First-principles data

At the rev-vdW-DF2 level, the band of the O-H stretch of hydrogen-bonded OH bonded to Si (the 3rd highest in wavenumber of 3 such; one mode per cell) at the reacting site after the step O-H* + SiMe3(NEt2) → O-SiMe2(NEt2)* + CH4 on amorphous SiO2 surface with 4.1 OH groups per nm² (lateral cell size 1.5 nm²) (remark: one small patch, and a learned potential made the glass; the product may have lower forms) shows a mean length of the bonds involved in the stretch of 1.029 Å.
According to rev-vdW-DF2, the band of the Si-C stretch of CH3 bonded to two Si (one mode per cell) at the reacting site after the step SiMe3(NMe2) → SiMe3* + NMe2* on bare (0001) facet of β-phase Si3N4 (lateral cell size 1.5 nm²) (remark: the product may have lower forms) has a mean length of the bonds involved in the stretch of 1.925 Å.